At the r²SCAN+U level, MgTi2O4 (I41/a) shows an average volume per atom of 11.2 Å^3/atom.
According to DFT (PBE), VOsB4 (Pmma) has a ΔHf of -0.40 eV atom⁻¹.
At the r²SCAN+U level, Cs2Co2O5 (P63) shows a highest magnetic moment on any atom of 2.80 Bohr magnetons, a volume magnetization μ0M of 0.00 T and an energetic preference for ferromagnetism over the lowest-lying alternative ordering of -472 meV per magnetic atom.
At the r2SCAN meta-GGA level, K2Pt (P63/mmc) shows a net spin moment of 0.00 μB/atom.
According to r2SCAN meta-GGA, YbTa2O6 (P-31m) has a crystallographic density Dx of 8.89 g/cm^3, a signed distance to the hull of all other phases (positive above) of 55 meV per atom and a cohesive energy of 7.12 eV atom⁻¹.
At the r2SCAN meta-GGA level, Rb2LaSbS4 (Cm) shows a ΔHf of -1.47 eV atom⁻¹.
According to r2SCAN meta-GGA, CsNi2Se2 (Cmmm) has a ΔHf of -0.63 eV atom⁻¹.
At the DFT (PBE) level, KZr2F9 (P-3m1) shows an average volume per atom of 22.1 Å^3/atom.